Calculations on SiSn in Cm, #8 (at 3 GPa) with PBEsol yield a lowest optical phonon at the zone centre (negative if imaginary) of 28.67 cm⁻¹. Calculations on Ti₆Al₂N in Fm3̄m, #225 with LDA yield a formation energy of -0.76 eV/atom. Calculations on NbOClBr2 in C2 (-0.8% uniaxial strain along [100]) with HSE06+D3(BJ) yield a calculated band gap of 3.19 eV. With LDA, we obtain for Bi₃AlO in Pm3̄m, #221 a volume of 23.0 Å³/atom. Calculations on SnZnSe₂ in R3m, #160 (at 1 GPa) with rVV10 yield a volume of 27.5 Å³/atom. With HSE06, we obtain for ScRuPtSn in I4̄m2, #119 (remark: without LO-TO splitting) a highest zone-center phonon frequency of 270 cm-1. Calculations on Ba₂OsBiO₆ in R3̄, #148 (-0.75% uniaxial strain along [1-100]) with B3LYP (remark: not the ground state) yield a net magnetic moment of 0.30 μB/atom. With r2SCAN, we obtain for SnPd₂Cu in Fm3̄m, #225 a density of states within about 0.2 eV of the Fermi level of 0.362 states/eV per atom and a mean Fermi velocity of 9.759 10⁵ m/s.